[ωB97M-V/SMD//B3LYP-D4 with no outer waters] conversion of [TaO(OH)₃(H₂O)₂] to [Ta(C₇H₅O₂)(OH)₄(H₂O)] in water with uptake of C₇H₆O₂ and release of H₂O, ligand, in any protonation state: benzoate (remark: not checked against measurements, and ωB97M-V/SMD's mean absolute error on binding constants is 8.1 log units): log10 of the equilibrium constant at 25 °C = 4.8, standard Gibbs energy of reaction at 25 °C = -27.3 kJ/mol
[DLPNO-CCSD(T)/CBS//B3LYP-D4 plus ωB97M-V/SMD solvation with no outer waters and a literature proton hydration energy] formation of [Ta(SO₄)(OH)₃(H₂O)₂] from [TaO(OH)₃(H₂O)₂], HSO₄⁻ and H⁺ in aqueous solution with release of H₂O, ligand, in any protonation state: sulfate (remark: not checked against measurements, and ωB97M-V/SMD's mean absolute error on binding constants is 8.1 log units): log10 of the equilibrium constant at 25 °C = 3.7
[ωB97M-V/SMD//B3LYP-D4 with 12 explicit outer waters plus a DLPNO-CCSD(T) correction found without them] conversion of [MoO₂(OH)₂(H₂O)] to [MoO₂(C₆H₄NO₂)(OH)(H₂O)] in water with uptake of C₆H₅NO₂ and release of H₂O, ligand, in any protonation state: picolinate (remark: not checked against measurements, and ωB97M-V/SMD's mean absolute error on binding constants is 1.8 log units; a structure keeps a stray imaginary mode): log10 of the equilibrium constant at 25 °C = 9.3
[PBE0-D3(BJ)/SMD//B3LYP-D4 with 12 explicit outer waters] conversion of [TaO(OH)₃(H₂O)₂] to [Ta(H₃SiO₄)(OH)₄(H₂O)] in water with uptake of H₄SiO₄ and release of H₂O, ligand, in any protonation state: silicate (remark: not checked against measurements, and ωB97M-V/SMD's mean absolute error on binding constants is 1.8 log units): log10 of the equilibrium constant at 25 °C = 3.6
[LC-ωPBE-D3(BJ)/SMD//B3LYP-D4 with no outer waters] uptake of one C₂H₄O₃ molecule by [Ti(OH)₄(H₂O)₂](aq) to produce [Ti(C₂H₃O₃)(OH)₃(H₂O)](aq) with loss of 2 H₂O, ligand, in any protonation state: glycolate (remark: not checked against measurements, and ωB97M-V/SMD's mean absolute error on binding constants is 8.1 log units): log10 of the equilibrium constant at 25 °C = 8.8
[ωB97M-V/C-PCM//B3LYP-D4 with no outer waters] the aqueous equilibrium [MoOF4(HF)] + HF ⇌ [MoF6(H2O)] (remark: not checked against measurements, and ωB97M-V/SMD's mean absolute error on binding constants is 8.1 log units): log10 of the equilibrium constant at 25 °C = -18.2
[PBE0-D3(BJ)/SMD//B3LYP-D4 with 12 explicit outer waters] conversion of [WO₂(C₂H₄O₂)(OH)₂(H₂O)] to [WO₂(C₂H₄O₂)₂(OH)₂] in water with uptake of C₂H₄O₂ and release of H₂O, ligand, in any protonation state: acetate (remark: not checked against measurements, and ωB97M-V/SMD's mean absolute error on binding constants is 1.8 log units): log10 of the equilibrium constant at 25 °C = -2.1
[LC-ωPBE-D3(BJ)/SMD//B3LYP-D4 with no outer waters] MoO₂(OH)₂(H₂O) + HF = MoO₂F(OH)(H₂O)₂ (aqueous) (remark: not checked against measurements, and ωB97M-V/SMD's mean absolute error on binding constants is 8.1 log units): log10 of the equilibrium constant at 25 °C = 5.6
[DLPNO-CCSD(T)/CBS//B3LYP-D4 plus ωB97M-V/SMD solvation with no outer waters] the aqueous equilibrium [VO(OH)3] + C2H4O2 ⇌ [VO(C2H3O2)(OH)2(H2O)], ligand, in any protonation state: acetate (remark: not checked against measurements, and ωB97M-V/SMD's mean absolute error on binding constants is 8.1 log units; a large T1 diagnostic): log10 of the equilibrium constant at 25 °C = -1.3
[r2SCAN-D4/SMD//B3LYP-D4 with no outer waters] uptake of one C₄H₆O₆ molecule by [WO₂(OH)₂(H₂O)₂](aq) to produce [WO(C₄H₄O₆)(OH)₂(H₂O)](aq) with loss of 2 H₂O, ligand, in any protonation state: L-tartrate (remark: not checked against measurements, and ωB97M-V/SMD's mean absolute error on binding constants is 8.1 log units): log10 of the equilibrium constant at 25 °C = 5.0
[r2SCAN-D4/SMD//B3LYP-D4 with no outer waters] conversion of [Sn(OH)₄(H₂O)₂] to [Sn(HO₂)(OH)₃(H₂O)₂] in water with uptake of H₂O₂ and release of H₂O, ligand, in any protonation state: peroxide (remark: not checked against measurements, and ωB97M-V/SMD's mean absolute error on binding constants is 8.1 log units): log10 of the equilibrium constant at 25 °C = -0.2
[DLPNO-CCSD(T)/CBS//B3LYP-D4 plus ωB97M-V/SMD solvation with no outer waters] the aqueous equilibrium [HfF(OH)3(H2O)2] + HF ⇌ [HfF2(OH)2(H2O)2] + H2O (remark: not checked against measurements, and ωB97M-V/SMD's mean absolute error on binding constants is 8.1 log units): log10 of the equilibrium constant at 25 °C = 11.1
[PBE0-D3(BJ)/SMD//B3LYP-D4 with no outer waters] the aqueous equilibrium [NbO(OH)4(H2O)]⁻ + C2H2O4 ⇌ [NbO(C2O4)(OH)2(H2O)]⁻ + 2 H2O, ligand, in any protonation state: oxalate (remark: not checked against measurements, and ωB97M-V/SMD's mean absolute error on binding constants is 8.1 log units): log10 of the equilibrium constant at 25 °C = 19.5
[ωB97M-V/C-PCM//B3LYP-D4 with no outer waters] ligand exchange between [VO(O₂)(OH)₂]⁻ and H₂O₂ yielding [VO(O₂)₂(H₂O)]⁻ and H₂O in aqueous solution, ligand, in any protonation state: peroxide (remark: not checked against measurements, and ωB97M-V/SMD's mean absolute error on binding constants is 8.1 log units): log10 of the equilibrium constant at 25 °C = 3.5
[PBE0-D3(BJ)/SMD//B3LYP-D4 with 12 explicit outer waters] reaction of [GeCl₃(OH)₃]²⁻ with Cl⁻ and H⁺ in water to give [GeCl₄(OH)₂]²⁻ and H₂O (remark: not checked against measurements, and ωB97M-V/SMD's mean absolute error on binding constants is 1.8 log units; a species often fell apart among outer waters): log10 of the equilibrium constant at 25 °C = -2.5
[PBE0-D3(BJ)/SMD//B3LYP-D4 with 12 explicit outer waters] conversion of [Zr(OH)₄(H₂O)₂] to [Zr(C₃H₄O₃)(OH)₂(H₂O)₃] in water with uptake of C₃H₆O₃ and release of H₂O, ligand, in any protonation state: L-lactate (remark: not checked against measurements, and ωB97M-V/SMD's mean absolute error on binding constants is 1.8 log units): log10 of the equilibrium constant at 25 °C = 8.8